Computed values

We ran r²SCAN on amorphous Ti63Ta24La13 oxide (remark: a learned potential made the glass) and found that its low-frequency dielectric constant is 29.8. When non-crystalline Nb0.5La0.32Zr0.18O2.09 is calculated with r2SCAN+rVV10 (remark: a learned potential made the glass), the density is 5.150 g/cm3, the Young's modulus is 81.9 GPa, the average coordination number of the cations is 6.27, the mean bond distance is 2.196 angstrom and the ΔE_form is -3.30 eV per atom. When amorphous Si61P25Al14 oxide is calculated with r²SCAN (remark: a learned potential made the glass), the low-frequency dielectric constant is 3.92. We ran r2SCAN+rVV10 on non-crystalline B0.64Si0.31Al0.05O1.66 (remark: a learned potential made the glass) and found that its density is 1.953 g/cm3, its Young's modulus is 28.3 GPa, its average coordination number of the cations is 3.38, its mean bond distance is 1.481 angstrom and its ΔE_form is -2.69 eV per atom. When non-crystalline Se0.533Te0.287Si0.18 is calculated with r2SCAN+D3 (remark: a learned potential made the glass), the energy of formation per atom is -0.163 eV per atom. When non-crystalline aluminum silicon oxynitride (Al0.51Si0.49O0.873N0.582) is calculated with a learned potential, the density is 2.842 g/cm3, the atom density is 84.63 atoms/nm³ and the average coordination number of the cations is 4.144. We ran r²SCAN on non-crystalline aluminum strontium hafnium zirconium oxynitride (Al0.33Sr0.3Hf0.28Zr0.09O1.079N0.304) (remark: a learned potential made the glass) and found that its low-frequency dielectric constant is 13.9. We ran r²SCAN on amorphous Si83Zr17 oxynitride with 81% N (remark: a learned potential made the glass) and found that its low-frequency dielectric constant is 9.98. We ran r2SCAN+rVV10 on non-crystalline Sn0.51Al0.31In0.18O1.75 (remark: a learned potential made the glass) and found that its density is 5.906 g/cm3, its Young's modulus is 139 GPa, its average coordination number of the cations is 5.56, its mean bond distance is 2.022 angstrom and its ΔE_form is -2.17 eV per atom. We ran r2SCAN with HSE06's shift on non-crystalline indium tin oxide (Sn/(In+Sn) = 0.48) (remark: a learned potential made the glass) and found that its n(633 nm) is 2.116. We ran r2SCAN with HSE06's shift on non-crystalline zirconium yttrium oxynitride (Zr0.64Y0.36O1.149N0.447) (remark: a learned potential made the glass) and found that its calculated Tauc optical gap is 3.39 eV and its n(633 nm) is 2.320. We ran r2SCAN+rVV10 on amorphous Ta52Ge48 oxide (remark: a learned potential made the glass) and found that its density is 5.779 g/cm3, its Young's modulus is 74.2 GPa, its average coordination number of the cations is 4.88, its mean bond distance is 1.867 angstrom and its ΔE_form is -2.43 eV per atom. We ran r2SCAN with HSE06's shift on non-crystalline SiBH (atomic ratio Si:B:H = 40:15:45, density 1.785 g/cm³) (remark: a learned potential made the glass; this method failed a lab check: refractive index) and found that its n(633 nm) is 3.059. We ran r²SCAN on amorphous Hf76Ti24 oxide (remark: a learned potential made the glass) and found that its low-frequency dielectric constant is 20.4. When non-crystalline Te0.74S0.2Sn0.06 is calculated with r2SCAN with HSE06's shift (remark: a learned potential made the glass), the n(1550 nm) is 4.557. We ran r2SCAN+rVV10 on amorphous La38Ti30Hf17Nb15 oxide (remark: a learned potential made the glass) and found that its density is 6.017 g/cm3, its Young's modulus is 100 GPa, its average coordination number of the cations is 6.44, its mean bond distance is 2.235 angstrom and its ΔE_form is -3.53 eV per atom. We ran r2SCAN+rVV10 on amorphous Si79Al21 oxynitride with 51% N (remark: a learned potential made the glass) and found that its density is 2.837 g/cm3, its Young's modulus is 173 GPa, its average coordination number of the cations is 4.04, its mean bond distance is 1.725 angstrom and its ΔE_form is -1.96 eV per atom. We ran r2SCAN+rVV10 on non-crystalline In0.68Sn0.26W0.06O1.72 (remark: a learned potential made the glass) and found that its density is 6.847 g/cm3, its Young's modulus is 108 GPa, its average coordination number of the cations is 5.72, its mean bond distance is 2.120 angstrom and its ΔE_form is -1.81 eV per atom. We ran r²SCAN on non-crystalline aluminum yttrium oxynitride (Al0.54Y0.46O1.245N0.17) (remark: a learned potential made the glass) and found that its low-frequency dielectric constant is 14.7. We ran r2SCAN+rVV10 on non-crystalline Se0.6S0.33As0.07 (remark: a learned potential made the glass) and found that its density is 3.480 g/cm3, its Young's modulus is 10.4 GPa, its average number of nearest neighbors per atom is 2.07, its mean bond distance is 2.275 angstrom and its ΔE_form is 0.0792 eV per atom. When non-crystalline hafnium lanthanum aluminum oxynitride (Hf0.52La0.3Al0.18O1.302N0.305) is calculated with r2SCAN+rVV10 (remark: a learned potential made the glass), the density is 7.562 g/cm3, the Young's modulus is 123 GPa, the average coordination number of the cations is 5.98, the mean bond distance is 2.219 angstrom and the ΔE_form is -3.25 eV per atom. When amorphous Ga38In34Zn28 oxide is calculated with r²SCAN (remark: a learned potential made the glass), the low-frequency dielectric constant is 13.0. When non-crystalline Al0.52B0.25Si0.23O1.61 is calculated with r²SCAN (remark: a learned potential made the glass), the low-frequency dielectric constant is 5.63. When amorphous Ge15S47Te38 is calculated with r²SCAN (remark: a learned potential made the glass), the low-frequency dielectric constant is 13.3. When non-crystalline La0.67Mg0.23Hf0.1O1.43 is calculated with r2SCAN+rVV10 (remark: a learned potential made the glass), the density is 6.151 g/cm3, the Young's modulus is 91.9 GPa, the average coordination number of the cations is 6.03, the mean bond distance is 2.348 angstrom and the ΔE_form is -3.51 eV per atom. When amorphous Mo68Ta26Si6 is calculated with r²SCAN (remark: a learned potential made the glass), the density is 11.47 g/cm3, the average number of nearest neighbors per atom is 12.9, the mean bond distance is 2.906 angstrom and the ΔE_form is 0.149 eV per atom. When non-crystalline Sn0.79Al0.13Ge0.08Ox is calculated with r2SCAN with HSE06's shift (remark: a learned potential made the glass), the calculated Tauc optical gap is 2.49 eV and the n(633 nm) is 2.023. We ran r2SCAN+rVV10 on amorphous Si59B21P13Ge7 oxide (remark: a learned potential made the glass) and found that its density is 2.332 g/cm3, its Young's modulus is 51.3 GPa, its average coordination number of the cations is 3.82, its mean bond distance is 1.576 angstrom and its ΔE_form is -2.70 eV per atom. When amorphous Si30Ge15Te39Se16 is calculated with r2SCAN+rVV10 (remark: a learned potential made the glass), the density is 4.315 g/cm3, the Young's modulus is 24.0 GPa, the average number of nearest neighbors per atom is 2.89, the mean bond distance is 2.494 angstrom and the ΔE_form is -0.0444 eV per atom. We ran r2SCAN with HSE06's shift on non-crystalline Zn0.29Hf0.27In0.24Ga0.2O1.49 (remark: a learned potential made the glass) and found that its n(633 nm) is 2.000. We ran r2SCAN+rVV10 on non-crystalline indium zinc oxide (Zn/(In+Zn) = 0.05) (remark: a learned potential made the glass) and found that its density is 6.803 g/cm3, its Young's modulus is 104 GPa, its average coordination number of the cations is 5.50, its mean bond distance is 2.153 angstrom and its ΔE_form is -1.75 eV per atom. We ran r2SCAN+rVV10 on amorphous Al81Si19 oxide (remark: a learned potential made the glass) and found that its density is 3.007 g/cm3, its Young's modulus is 137 GPa, its average coordination number of the cations is 4.48, its mean bond distance is 1.778 angstrom and its ΔE_form is -3.15 eV per atom.